| Compound | Case | Theory | Remark | Result |
|---|---|---|---|---|
| the reaction Ir(acac)(CO)* → Ir(CO)* + acac* on Al/Ir-terminated IrAl(110) | acac: acetylacetonate | harmonic transition-state theory on rev-vdW-DF2 | this method missed its lab check on barriers; the barrier may be far too high, as the path may not begin at the reactant's lowest pose | log10 of the forward rate constant in s⁻¹ (200 °C) 5.6; log10 of the forward rate constant in s⁻¹ (300 °C) 7.2; log10 of the forward rate constant in s⁻¹ (400 °C) 8.3; log10 of the backward rate constant in s⁻¹ (300 °C, per site at unit coverages) 7.3 |
| CH3CNHC* dissociation to CH3CNC* + H* at the (10-15) surface of ruthenium | - | harmonic transition-state theory on rev-vdW-DF2 | this method missed its lab check on barriers | log10 of the forward rate constant in s⁻¹ (200 °C) 1.5; log10 of the forward rate constant in s⁻¹ (300 °C) 3.5; log10 of the forward rate constant in s⁻¹ (400 °C) 4.9; log10 of the backward rate constant in s⁻¹ (300 °C, per site at unit coverages) 1.4 |
| reaction Rh(C2H4)2(Cp)* → Rh(cyclo[CCHCHCHCH])(C2H4)2* + H* on Si-terminated MnP-type RhSi(011) (axes b < a < c) | - | harmonic transition-state theory on r2SCAN+rVV10//rev-vdW-DF2 | the same calculation in rev-vdW-DF2 missed its lab check on barriers | log10 of the forward rate constant in s⁻¹ (200 °C) 7.8; log10 of the forward rate constant in s⁻¹ (300 °C) 8.7; log10 of the forward rate constant in s⁻¹ (400 °C) 9.3; log10 of the backward rate constant in s⁻¹ (300 °C, per site at unit coverages) -2.0; log10 of the reaction probability per collision from the gas (300 °C) -0.4 |
| CH2* dissociation to CH* + H* at the (111) surface of iridium | - | harmonic transition-state theory on r2SCAN+rVV10//rev-vdW-DF2 | the same calculation in rev-vdW-DF2 missed its lab check on barriers; the saddle is mainly another motion than the bond's breaking | log10 of the forward rate constant in s⁻¹ (200 °C) 12.4; log10 of the forward rate constant in s⁻¹ (300 °C) 12.4; log10 of the forward rate constant in s⁻¹ (400 °C) 12.5; log10 of the backward rate constant in s⁻¹ (300 °C, per site at unit coverages) 4.3 |
| the reaction CH2CHCH* → CHCHCH* + H* on Rh(211) | - | harmonic transition-state theory on optB88-vdW//rev-vdW-DF2 | the same calculation in rev-vdW-DF2 missed its lab check on barriers | log10 of the forward rate constant in s⁻¹ (200 °C) 8.3; log10 of the forward rate constant in s⁻¹ (300 °C) 9.2; log10 of the forward rate constant in s⁻¹ (400 °C) 9.7; log10 of the backward rate constant in s⁻¹ (300 °C, per site at unit coverages) 6.3 |
| loss of one F atom from adsorbed SiF2I to the surface, forming SiFI* and F*, on Si-terminated TiSi2 (C54) (111) | - | harmonic transition-state theory on rev-vdW-DF2 | this method missed its lab check on barriers | log10 of the forward rate constant in s⁻¹ (200 °C) 7.3; log10 of the forward rate constant in s⁻¹ (300 °C) 8.2; log10 of the forward rate constant in s⁻¹ (400 °C) 8.9; log10 of the backward rate constant in s⁻¹ (300 °C, per site at unit coverages) 11.2 |
| dissociation of adsorbed CCN into adsorbed C2 and N on the Ni/Si-terminated NiSi(111) surface | - | harmonic transition-state theory on rev-vdW-DF2 | this method missed its lab check on barriers | log10 of the forward rate constant in s⁻¹ (200 °C) -3.8; log10 of the forward rate constant in s⁻¹ (300 °C) -0.7; log10 of the forward rate constant in s⁻¹ (400 °C) 1.5; log10 of the backward rate constant in s⁻¹ (300 °C, per site at unit coverages) 1.5 |
| surface reaction Ta(HBr)(NH2)* → Ta(NH2)* + HBr* on the N termination of ε-phase TaN(10-11) | - | harmonic transition-state theory on rev-vdW-DF2 | this method missed its lab check on barriers | log10 of the forward rate constant in s⁻¹ (200 °C) 8.0; log10 of the forward rate constant in s⁻¹ (300 °C) 9.0; log10 of the forward rate constant in s⁻¹ (400 °C) 9.6; log10 of the backward rate constant in s⁻¹ (300 °C, per site at unit coverages) 7.9 |
| CH3CCH2* dissociation to CH2CCH2* + H* at the (111) surface of copper | - | harmonic transition-state theory on rev-vdW-DF2 | this method missed its lab check on barriers | log10 of the forward rate constant in s⁻¹ (200 °C) 3.4; log10 of the forward rate constant in s⁻¹ (300 °C) 5.0; log10 of the forward rate constant in s⁻¹ (400 °C) 6.1; log10 of the backward rate constant in s⁻¹ (300 °C, per site at unit coverages) 8.6 |
| reaction AlH3(N(CH3)3)* → AlH2(N(CH3)3)* + H* on Mo(110) precovered with 5.3 Br per nm² | surface cell area 1.12 nm² | harmonic transition-state theory on optB88-vdW//rev-vdW-DF2 | the same calculation in rev-vdW-DF2 missed its lab check on clean surfaces' barriers; the layer rearranges into a higher form than its reference, and a lower one may exist; it may split as it lands; may be too fast, as any rise to the separated fragments isn't counted | log10 of the forward rate constant in s⁻¹ (200 °C) 10.9; log10 of the forward rate constant in s⁻¹ (300 °C) 11.3; log10 of the forward rate constant in s⁻¹ (400 °C) 11.6 |
| CH3CH(CH3)OH* dissociation to CH3C(CH3)OH* + H* at the (110) surface of tungsten | - | harmonic transition-state theory on rev-vdW-DF2 | this method missed its lab check on barriers | log10 of the forward rate constant in s⁻¹ (200 °C) 4.7; log10 of the forward rate constant in s⁻¹ (300 °C) 6.0; log10 of the forward rate constant in s⁻¹ (400 °C) 7.0; log10 of the backward rate constant in s⁻¹ (300 °C, per site at unit coverages) 3.1; log10 of the reaction probability per collision from the gas (300 °C) -1.8 |
| bond scission of adsorbed Al(CH3)ClI that gives AlClI* and CH3* on the Al-terminated (110) surface of Al3Ta | - | harmonic transition-state theory on r2SCAN+rVV10//rev-vdW-DF2 | the same calculation in rev-vdW-DF2 missed its lab check on barriers; the saddle has no imaginary mode on a rigid slab | log10 of the forward rate constant in s⁻¹ (200 °C) 4.7; log10 of the forward rate constant in s⁻¹ (300 °C) 6.1; log10 of the forward rate constant in s⁻¹ (400 °C) 7.0; log10 of the backward rate constant in s⁻¹ (300 °C, per site at unit coverages) 11.0; log10 of the reaction probability per collision from the gas (300 °C) 0.0 |